DFT results

At the hybrid DFT (HSE06) level, neutral Cu(Al) in Nb2Cu3Al (space group P63/mmc, no. 194) (36-atom cell, from the pure elements) (remark: doubtful: it includes the strain energy of another functional's geometry) shows a formation energy E_f of 1.44 eV.

According to DFT (LDA), neutral Va(Mo) in MoCuAl2 (space group Cmmm, no. 65) (32-atom cell, from the pure elements) (remark: doubtful: it includes the strain energy of another functional's geometry) has a formation energy E_f of 1.47 eV.

According to DFT (PBEsol), neutral Va(O) (site 1 of 4) in ScInGe2O7 (space group C2, no. 5) (33-atom cell, from the pure elements) has a formation energy E_f of 3.56 eV.

At the hybrid DFT (HSE06) level, neutral Va(In) in MgInBi (space group F-43m, no. 216) (24-atom cell, from the pure elements) (remark: doubtful: it includes the strain energy of another functional's geometry) shows a formation energy E_f of 0.29 eV.

According to SevenNet-l3i5 (machine-learned potential), neutral Cu(Al) in CaCu2Al (space group P63/mmc, no. 194) (32-atom cell, from the pure elements) has a formation energy E_f of 0.63 eV.

At the DFT (PBEsol) level, neutral Va(Pb) (site 1 of 3) in ordered PbS0.75Te0.25 (space group Amm2, no. 38) (32-atom cell, from the pure elements) shows a formation energy E_f of 2.06 eV.

According to DFT (r2SCAN), neutral Va(Sc) in Sc4RuIr3 (space group I4/mmm, no. 139) (32-atom cell, from the pure elements) (remark: doubtful) has a formation energy E_f of 5.28 eV.

According to MS0, neutral Va(Te) (6-fold site) in PdSnTe4 (space group P2/m, no. 10) (24-atom cell, from the pure elements) (remark: doubtful: it includes the strain energy of another functional's geometry) has a formation energy E_f of 1.02 eV.